Simulation summary

1. alpha-CO (P213), -2.4% uniaxial strain along [001]: HSE06+D3 median optical transition energy 12.60 eV, total energy per atom referenced to zero strain 0.251 meV atom⁻¹, longitudinal stress in uniaxial tension (+) or compression (−) 0.021 GPa
2. Ge2SiN4 (I-42d), +2% [001] uniaxial strain, lateral dimensions fixed: r²SCAN median optical transition energy 9.134 eV, longitudinal stress in uniaxial tension (+) or compression (−) 6.636 GPa
3. MgV2O6 (magnesium metavanadate) (C2/m): MVS median optical transition energy 6.325 eV
4. β-gallium monoselenide, +0.5% [0001] uniaxial strain: r²SCAN+D3(BJ) median optical transition energy 5.117 eV, total energy per atom referenced to zero strain 0.018 meV atom⁻¹, longitudinal stress in uniaxial tension (+) or compression (−) 0.195 GPa
5. Sb2S3 (diantimony trisulfide) (R-3c), at 1 GPa: TM median optical transition energy 3.599 eV
6. GaSbO4 (gallium antimonate) (P2/c): PBEsol median optical transition energy 8.502 eV
7. ordered Mg0.5Cd0.5Te (Amm2), +2% [010] uniaxial strain: PBEsol median optical transition energy 4.397 eV, total energy per atom referenced to zero strain 0.884 meV atom⁻¹, longitudinal stress in uniaxial tension (+) or compression (−) 0.461 GPa
8. CSe2 (carbon diselenide) (Cmce): r²SCAN+D3(BJ) median optical transition energy 3.598 eV
9. C2H3CuClN (P2_1/m): r²SCAN+D3(BJ) median optical transition energy 8.548 eV
10. WPb3S4Se4 (R3m): SCAN median optical transition energy 2.228 eV
11. CsKTeF6 (P312), [0001], [11-20] shear strain component = +3.6%: PBEsol median optical transition energy 8.439 eV, total energy per atom referenced to zero strain 0.707 meV atom⁻¹, tangential stress 0.261 GPa
12. CaSiN2 (calcium silicon nitride) (P4/nmm): r²SCAN median optical transition energy 8.437 eV
13. GeO2 (germanium(IV) oxide) (Pbca): TPSS median optical transition energy 10.40 eV
14. Pb2Cd3SnS6 (P3m1): MS-PBEl median optical transition energy 3.273 eV
15. CdAs2 (cadmium diarsenide) (I4_122), ε_biax = +1% in the (110) plane: r²SCAN median optical transition energy 3.282 eV, total energy per atom referenced to zero strain 1.415 meV atom⁻¹, ⟨σ∥⟩ (tension positive) 1.019 GPa
16. α-PbO2-type SnO2 (Pbcn), -1.2% uniaxial strain along [001]: r²SCAN median optical transition energy 9.714 eV, total energy per atom referenced to zero strain 1.434 meV atom⁻¹, longitudinal stress in uniaxial tension (+) or compression (−) -2.924 GPa